Ca5Po4Se (Immm, #71)
functional: HSE
calculated band gap: 2.01 eV

Ba2CuMgMn2F14 (P-1, #2)
functional: HSE
calculated band gap: 3.69 eV

CsBeP (P4/nmm, #129)
functional: r2SCAN+rVV10
calculated band gap: 0.00 eV

CoNiPt (I4mm, #107)
functional: r²SCAN
calculated band gap: 0.00 eV

CaH4C4O6 (anhydrous calcium tartrate) (C222_1, #20)
functional: HSE
calculated band gap: 6.54 eV

Rb4SrU3S12 (Im-3m)
functional: HSE
calculated band gap: 1.33 eV

h-YFO (P6_3/mmc, #194)
functional: GW (G0W0@r2SCAN)
calculated band gap: 2.35 eV
expt.: YFeO3 (Pnma): band gap 2.6 eV (n-type)

Ba3Au4Sb4 (C2/m, #12)
functional: HSE
calculated band gap: 0.00 eV

K2HgTiO4 (C2, #5)
functional: r²SCAN
calculated band gap: 2.87 eV

Rb2Tl3PuO6 (C2/m)
functional: HSE
calculated band gap: 2.09 eV

Nd2O2(O2) (C2/m, #12)
functional: HSE
remark: 4f levels left out
calculated band gap: 5.26 eV

antiperovskite Er3InN
functional: r²SCAN
remark: 4f levels left out
calculated band gap: 0.00 eV

Tl2Mn2TiSe4 (C2/m, #12)
functional: HSE
calculated band gap: 1.27 eV

Ca2CuN (Cmcm, #63)
functional: HSE
calculated band gap: 0.00 eV

NH4V(NH3)O(PO4) (P21)
functional: r2SCAN+U+rVV10
calculated band gap: 2.54 eV

WP4O12 (C2/c, #15)
functional: HSE
calculated band gap: 2.14 eV

ZrPtCuAl (F-43m, #216)
functional: HSE
calculated band gap: 0.00 eV

Sr3Mn2TiO9 (P-3m1)
functional: HSE
calculated band gap: 2.76 eV

HgNpCl5 (P-1)
functional: HSE
calculated band gap: 2.69 eV

Y4Ru2Rh (R-3m, #166)
functional: r²SCAN
calculated band gap: 0.00 eV

SrCa3Mg (Pm-3m, #221)
functional: r²SCAN
calculated band gap: 0.00 eV

AsP3 (Pm, #6)
functional: HSE
calculated band gap: 0.40 eV

Mg3In2Sn3 (C2)
functional: HSE
calculated band gap: 0.00 eV

VRh4Zn2In (P4/mmm)
functional: r²SCAN
calculated band gap: 0.00 eV

Cu2SiTe3 (Fdd2, #43)
functional: HSE
calculated band gap: 0.83 eV

K3NaP2O7 (C222_1, #20)
functional: r²SCAN
calculated band gap: 5.32 eV

FeV(PO4)2F2 (P-1, #2)
functional: HSE
calculated band gap: 2.53 eV

KCmTe2 (R-3m, #166)
functional: HSE
calculated band gap: 1.98 eV

Eu2Zn2GeSi (P-6m2, #187)
functional: HSE
calculated band gap: 0.00 eV

Ba2P7Cl (P21/m)
functional: HSE
calculated band gap: 2.06 eV

K2BaPaTe4 (P2/m, #10)
functional: HSE
calculated band gap: 2.03 eV

C15H17N5O (P-1, #2)
functional: HSE
calculated band gap: 2.95 eV